With r2SCAN on HSE06 geometries, we obtain for a defect pair of the O interstitial and Mg incorporated on the Si sublattice in β-trisilicon tetranitride (charge -1, spin 1/2, about Cs symmetry, nucleus: O with 1 N at 1.34 Å and 1 Mg at 2.25 Å, part of the defect and with the most spin) a ¹⁷O quadrupole coupling constant of 16.1 MHz and a net unpaired spin inside the atomic Voronoi polyhedron of 0.551 electrons.